First-principles data

## rhombohedral GeIn2S2Te2 (#160), fixed GeAs2S2Te2 cell
rev-vdW-DF2 results
mean distance to the closest neighbouring atom: 2.708 angstrom
average distance from the In site to its 6 nearest neighbors: 2.928 angstrom

## WCrO6 (P4/mmm), -3% biaxial strain in the (001) plane, other dimensions held
DFT-r2SCAN results
mean distance to the closest neighbouring atom: 1.786 angstrom
shortest W–neighbor distance in the first coordination shell: 1.848 angstrom
distance from tungsten to the furthest atom in its first coordination sphere: 1.872 angstrom

## hexagonal Ni7Al2Pb2 (#187), fixed Ni7Al2Ge2 cell
DFT-PBEsol results
mean distance to the closest neighbouring atom: 2.321 angstrom
average distance from the Pb site to its 10 nearest neighbors: 2.563 angstrom

## rhombohedral IrCo (#166), ε_biax = -2.4% in the (11-20) plane, all other strains zero
DFT-PBEsol results
mean distance to the closest neighbouring atom: 2.507 angstrom
shortest Co–neighbor distance in the first coordination shell: 2.507 angstrom
distance from cobalt to the furthest atom in its first coordination sphere: 2.635 angstrom

## CdZnI4, 2D form
DFT-PBEsol results
mean distance to the closest neighbouring atom: 2.859 angstrom
vertical height h between the lowest and highest atoms: 3.357 angstrom
cell parameter a: 4.108 angstrom
length of lattice vector b: 7.158 angstrom
average distance from the I site to its 3 nearest neighbors: 2.898 angstrom

## monoclinic NiAl2 (#11), shear strain of +1.12% between the [100] and [010] directions
DFT-PBE results
mean distance to the closest neighbouring atom: 2.498 angstrom
shortest Ni–neighbor distance in the first coordination shell: 2.488 angstrom
distance from nickel to the furthest atom in its first coordination sphere: 2.943 angstrom

## InSbSeTe2, 2D form, in-plane ε_xx = ε_yy = +1.5%
DFT-PBE results
mean distance to the closest neighbouring atom: 2.939 angstrom
vertical height h between the lowest and highest atoms: 6.855 angstrom
shortest Se–neighbor distance in the first coordination shell: 2.855 angstrom
distance from selenium to the furthest atom in its first coordination sphere: 2.855 angstrom

## W2Se3Te, sheet, +1.6% biaxial strain in its plane
DFT-PBE results
mean distance to the closest neighbouring atom: 2.587 angstrom
vertical height h between the lowest and highest atoms: 3.526 angstrom
shortest W–neighbor distance in the first coordination shell: 2.550 angstrom
distance from tungsten to the furthest atom in its first coordination sphere: 2.736 angstrom

## orthorhombic Ta2O5 (#65), shear strain of +1.5% between the [010] and [100] directions
DFT (LDA) results
mean distance to the closest neighbouring atom: 1.924 angstrom
shortest O–neighbor distance in the first coordination shell: 1.895 angstrom
distance from oxygen to the furthest atom in its first coordination sphere: 2.178 angstrom

## Al3PAsSb (Cm), on the lattice of Ga3PAsSb
DFT-PBEsol results
mean distance to the closest neighbouring atom: 2.423 angstrom
average distance from the Al site to its 4 nearest neighbors: 2.486 angstrom

## Ti3MoN2 (Imm2), -3% biaxial strain in the (001) plane, other dimensions held
DFT-PBE results
mean distance to the closest neighbouring atom: 2.019 angstrom
shortest Mo–neighbor distance in the first coordination shell: 2.028 angstrom
distance from molybdenum to the furthest atom in its first coordination sphere: 2.071 angstrom

## trigonal InGa3Al2N6 (#156), ε_biax = +2.4% in the (0001) plane, all other strains zero
DFT-PBE results
mean distance to the closest neighbouring atom: 1.976 angstrom
shortest N–neighbor distance in the first coordination shell: 1.914 angstrom
distance from nitrogen to the furthest atom in its first coordination sphere: 2.230 angstrom

## Mg3ZnO4 (Pm-3m), +2.4% shear strain between [001] and [110]
DFT-PBE results
mean distance to the closest neighbouring atom: 2.136 angstrom
shortest Mg–neighbor distance in the first coordination shell: 2.136 angstrom
distance from magnesium to the furthest atom in its first coordination sphere: 2.136 angstrom

## rock-salt ZnTe (#225), fixed MnTe cell
DFT-PBEsol results
mean distance to the closest neighbouring atom: 2.802 angstrom
average distance from the Zn site to its 6 nearest neighbors: 2.802 angstrom

## SnGeBi4Se8, 2D form, in-plane ε_xx = ε_yy = -1.2%
DFT-r2SCAN results
mean distance to the closest neighbouring atom: 2.815 angstrom
vertical height h between the lowest and highest atoms: 11.16 angstrom
shortest Bi–neighbor distance in the first coordination shell: 2.833 angstrom
distance from bismuth to the furthest atom in its first coordination sphere: 3.079 angstrom

## Fe2SeTe, 2D form
DFT-PBEsol results
mean distance to the closest neighbouring atom: 2.400 angstrom
vertical height h between the lowest and highest atoms: 3.696 angstrom
cell parameter a: 3.504 angstrom
length of lattice vector b: 7.010 angstrom
average distance from the Se site to its 4 nearest neighbors: 2.362 angstrom

## cubic LaAlO3, shear strain of +1.5% between the [110] and [001] directions
DFT-PBE results
mean distance to the closest neighbouring atom: 2.064 angstrom
shortest O–neighbor distance in the first coordination shell: 1.908 angstrom
distance from oxygen to the furthest atom in its first coordination sphere: 1.909 angstrom

## Mo6SbSe8 (R-3), on the lattice of Mo6SbS8
DFT-PBEsol results
mean distance to the closest neighbouring atom: 2.461 angstrom
average distance from the Se site to its 4 nearest neighbors: 2.523 angstrom

## monoclinic SnSi3O8 (#5), fixed GeSi3O8 cell
DFT-PBEsol results
mean distance to the closest neighbouring atom: 1.651 angstrom
average distance from the Sn site to its 4 nearest neighbors: 1.945 angstrom

## AgI (Fm-3m), +1.6% biaxial strain in the (001) plane, other dimensions held
DFT-PBEsol results
mean distance to the closest neighbouring atom: 2.992 angstrom
shortest I–neighbor distance in the first coordination shell: 2.992 angstrom
distance from iodine to the furthest atom in its first coordination sphere: 3.040 angstrom

## trigonal MnZnOS (#156), uniaxial ε_[0001] = -2.25%, ε_⊥ = 0
DFT-PBE results
mean distance to the closest neighbouring atom: 2.101 angstrom
shortest Mn–neighbor distance in the first coordination shell: 2.144 angstrom
distance from manganese to the furthest atom in its first coordination sphere: 2.144 angstrom

## GeSb2S4, 2D form
rev-vdW-DF2 results
mean distance to the closest neighbouring atom: 2.656 angstrom
vertical height h between the lowest and highest atoms: 10.06 angstrom
cell parameter a: 3.843 angstrom
average distance from the S site to its first coordination shell: 2.725 angstrom

## rhombohedral TiSn3Se8 (#166), fixed TiSn3S8 cell
DFT-r2SCAN results
mean distance to the closest neighbouring atom: 2.596 angstrom
average distance from the Se site to its 3 nearest neighbors: 2.632 angstrom

## MgCNi3 (Pm-3m), +1.6% uniaxial strain along [001], other dimensions held
DFT-PBE results
mean distance to the closest neighbouring atom: 2.074 angstrom
shortest Ni–neighbor distance in the first coordination shell: 1.910 angstrom
distance from nickel to the furthest atom in its first coordination sphere: 1.940 angstrom

## orthorhombic Fe3O5 (#38), shear strain of +4.5% between the [010] and [100] directions
DFT-PBE results
mean distance to the closest neighbouring atom: 1.881 angstrom
shortest O–neighbor distance in the first coordination shell: 1.822 angstrom
distance from oxygen to the furthest atom in its first coordination sphere: 2.115 angstrom

## beta-PbO (Pbcm), +2.25% shear strain between [001] and [100]
PBE+D3(BJ) results
mean distance to the closest neighbouring atom: 2.262 angstrom
shortest Pb–neighbor distance in the first coordination shell: 2.262 angstrom
distance from lead to the furthest atom in its first coordination sphere: 2.502 angstrom

## TiRu3CN3 (P3m1), on the lattice of TiMo3CN3
DFT-PBE results
mean distance to the closest neighbouring atom: 2.017 angstrom
average distance from the Ru site to its 6 nearest neighbors: 2.207 angstrom

## trigonal Cu3In5Al (#156), fixed Pt3In5Al cell
DFT-PBEsol results
mean distance to the closest neighbouring atom: 2.688 angstrom
average distance from the Cu site to its 8 nearest neighbors: 2.726 angstrom

## monoclinic Zr3SiO8 (#12), fixed Ti3SiO8 cell
DFT-PBE results
mean distance to the closest neighbouring atom: 1.852 angstrom
average distance from the Zr site to its 6 nearest neighbors: 2.024 angstrom

## trigonal In3Ga5N4As4 (#156), uniaxial ε_[1-100] = +1.5%, ε_⊥ = 0
DFT-PBE results
mean distance to the closest neighbouring atom: 2.237 angstrom
shortest In–neighbor distance in the first coordination shell: 2.174 angstrom
distance from indium to the furthest atom in its first coordination sphere: 2.628 angstrom

## monoclinic BiSbTe3 (#10), uniaxial ε_[010] = +3%, ε_⊥ = 0
PBE+D3(BJ) results
mean distance to the closest neighbouring atom: 3.052 angstrom
shortest Te–neighbor distance in the first coordination shell: 2.991 angstrom
distance from tellurium to the furthest atom in its first coordination sphere: 3.238 angstrom

## monoclinic Zr4S3Se3Te2 (#6), fixed Mo4S3Se3Te2 cell
PBE+D3(BJ) results
mean distance to the closest neighbouring atom: 2.568 angstrom
average distance from the Zr site to its 6 nearest neighbors: 2.655 angstrom